Calculated properties

Q: What does PBEsol+DMFT give for Fe<sub>5</sub>Sn in P-3m1, No. 164 (ε<sub>biax</sub> = -4.5% in the (0001) plane, all other strains zero)?
A: The largest persistent d-electron local moment in the paramagnet is 2.108 μ_B and the max. instantaneous d moment is 2.462 μ_B.

Q: What does PBEsol+DMFT give for Rh<sub>4</sub>NiCu in P3m1, No. 156?
A: The largest persistent d-electron local moment in the paramagnet is 0.325 μ_B, the max. instantaneous d moment is 1.309 μ_B and the quasiparticle mass enhancement 1/Z is 1.450.

Task: estimate the PBEsol+DMFT result for TiSiC<sub>2</sub> in R3m, No. 160.
Answer: largest persistent d-electron local moment in the paramagnet 0.027 μ_B and max. instantaneous d moment 1.463 μ_B

Q: What does PBEsol+DMFT give for MnCo2Ni in I-4m2?
A: The largest persistent d-electron local moment in the paramagnet is 2.201 μ_B and the max. instantaneous d moment is 2.836 μ_B.

Task: estimate the PBEsol+DMFT result for Cr<sub>4</sub>AgHgSe<sub>8</sub> in F-43m, No. 216.
Answer: largest persistent d-electron local moment in the paramagnet 3.244 μ_B and max. instantaneous d moment 3.461 μ_B

Task: estimate the PBEsol+DMFT result for cubic cobalt(II) oxide in Fm-3m, No. 225 (+0.8% (110) biaxial strain) (remark: not the ground state).
Answer: largest persistent d-electron local moment in the paramagnet 2.858 μ_B and max. instantaneous d moment 2.882 μ_B

Task: estimate the PBEsol+DMFT result for BaPd<sub>2</sub>Sb<sub>2</sub> in I4/mmm, No. 139 (under uniaxial strain of +2.4% in the [100] direction).
Answer: largest persistent d-electron local moment in the paramagnet 0.015 μ_B, max. instantaneous d moment 0.650 μ_B and quasiparticle mass enhancement 1/Z 1.015

Task: estimate the PBEsol+DMFT result for V<sub>5</sub>S<sub>4</sub> in I4/m, No. 87 (under uniaxial strain of +1% in the [001] direction).
Answer: largest persistent d-electron local moment in the paramagnet 0.248 μ_B, max. instantaneous d moment 1.863 μ_B and quasiparticle mass enhancement 1/Z 1.322

Task: estimate the PBEsol+DMFT result for C<sub>4</sub>Cl<sub>3</sub>CoO<sub>4</sub>Ge in R3, No. 146 (using the C<sub>4</sub>Cl<sub>3</sub>CoO<sub>4</sub>Si cell parameters).
Answer: largest persistent d-electron local moment in the paramagnet 0.032 μ_B and max. instantaneous d moment 1.281 μ_B

Task: estimate the PBEsol+DMFT result for ordered Hf<sub>0.5</sub>Zr<sub>1.5</sub>MoSi<sub>2</sub> in Immm, No. 71.
Answer: largest persistent d-electron local moment in the paramagnet 0.050 μ_B, max. instantaneous d moment 1.740 μ_B and quasiparticle mass enhancement 1/Z 1.064

Task: estimate the PBEsol+DMFT result for Zr2Ti2BiSb in I4mm.
Answer: largest persistent d-electron local moment in the paramagnet 0.287 μ_B, max. instantaneous d moment 1.678 μ_B and quasiparticle mass enhancement 1/Z 1.254

Q: What does PBEsol+DMFT give for Ni<sub>3</sub>P<sub>2</sub> in P-4m2, No. 115 (uniaxial [100] strain of +3%, laterally clamped)?
A: The largest persistent d-electron local moment in the paramagnet is 0.077 μ_B, the max. instantaneous d moment is 1.025 μ_B and the quasiparticle mass enhancement 1/Z is 1.235.

Task: estimate the PBEsol+DMFT result for BaEr<sub>2</sub>CoO<sub>5</sub> in Immm, No. 71.
Answer: largest persistent d-electron local moment in the paramagnet 2.786 μ_B and max. instantaneous d moment 2.833 μ_B

Task: estimate the PBEsol+DMFT result for LuMn<sub>2</sub>Sn<sub>2</sub> in I4/mmm, No. 139 (remark: not the ground state).
Answer: largest persistent d-electron local moment in the paramagnet 3.128 μ_B and max. instantaneous d moment 3.368 μ_B

Task: estimate the PBEsol+DMFT result for Ta<sub>3</sub>Mn<sub>8</sub>Cd in P3m1, No. 156.
Answer: largest persistent d-electron local moment in the paramagnet 0.721 μ_B, max. instantaneous d moment 2.112 μ_B and quasiparticle mass enhancement 1/Z 1.576

Task: estimate the PBEsol+DMFT result for NiZrGeAs in P4/nmm (at 2 GPa).
Answer: largest persistent d-electron local moment in the paramagnet 0.146 μ_B, max. instantaneous d moment 0.981 μ_B and quasiparticle mass enhancement 1/Z 1.263

Q: What does PBEsol+DMFT give for TiCoCu in I4mm (+2.4% biaxial strain in the (001) plane)?
A: The largest persistent d-electron local moment in the paramagnet is 0.402 μ_B, the max. instantaneous d moment is 1.620 μ_B and the quasiparticle mass enhancement 1/Z is 1.538.

Q: What does PBEsol+DMFT give for ordered TaCo<sub>6</sub>Al<sub>0.5</sub>Ga<sub>0.5</sub> in I4/mmm, No. 139?
A: The largest persistent d-electron local moment in the paramagnet is 0.823 μ_B, the max. instantaneous d moment is 1.577 μ_B and the quasiparticle mass enhancement 1/Z is 1.938.

Task: estimate the PBEsol+DMFT result for YHf<sub>2</sub>Co<sub>3</sub> in P4/mmm, No. 123.
Answer: largest persistent d-electron local moment in the paramagnet 0.421 μ_B, max. instantaneous d moment 1.465 μ_B and quasiparticle mass enhancement 1/Z 1.593

Task: estimate the PBEsol+DMFT result for Sc<sub>3</sub>Mn<sub>2</sub>IrSnGe<sub>2</sub> in Amm2, No. 38 (under uniaxial strain of +4.5% in the [010] direction).
Answer: largest persistent d-electron local moment in the paramagnet 3.056 μ_B and max. instantaneous d moment 3.313 μ_B

Q: What does PBEsol+DMFT give for LiLa2RuO6 in C2/m (-1.2% biaxial strain in the (001) plane)?
A: The largest persistent d-electron local moment in the paramagnet is 2.287 μ_B and the max. instantaneous d moment is 2.616 μ_B.

Task: estimate the PBEsol+DMFT result for Zr<sub>2</sub>NiSi<sub>3</sub> in P6<sub>3</sub>/mmc, No. 194.
Answer: largest persistent d-electron local moment in the paramagnet 0.010 μ_B, max. instantaneous d moment 0.995 μ_B and quasiparticle mass enhancement 1/Z 1.035

Task: estimate the PBEsol+DMFT result for MnPd<sub>4</sub>CuGa<sub>2</sub> in P4/mmm, No. 123 (at p = 3 GPa).
Answer: largest persistent d-electron local moment in the paramagnet 3.872 μ_B and max. instantaneous d moment 3.973 μ_B

Q: What does PBEsol+DMFT give for FeCo3Zn4 in P4/mmm (on the lattice of FeCo3Al4)?
A: The largest persistent d-electron local moment in the paramagnet is 1.800 μ_B, the max. instantaneous d moment is 2.246 μ_B and the quasiparticle mass enhancement 1/Z is 3.048.